First-principles data

brookite (titanium dioxide) | r2SCAN meta-GGA | mean coefficient of linear thermal expansion at 100 K 2.2 ppm/K | mean coefficient of linear thermal expansion at 200 K 4.7 ppm/K | mean coefficient of linear thermal expansion at 300 K 6.1 ppm/K | mean coefficient of linear thermal expansion at 400 K 6.9 ppm/K | mean coefficient of linear thermal expansion at 500 K 7.3 ppm/K | mean coefficient of linear thermal expansion at 700 K 7.7 ppm/K [lab value: linear thermal expansion coefficient = 11 10⁻⁶/K (brookite, polycrystal)]
Sr3Al2N4 (#52) | r2SCAN meta-GGA | mean coefficient of linear thermal expansion at 100 K 4.9 ppm/K | mean coefficient of linear thermal expansion at 200 K 7.7 ppm/K | mean coefficient of linear thermal expansion at 300 K 9.1 ppm/K | mean coefficient of linear thermal expansion at 400 K 9.9 ppm/K | mean coefficient of linear thermal expansion at 500 K 10.3 ppm/K | mean coefficient of linear thermal expansion at 700 K 10.7 ppm/K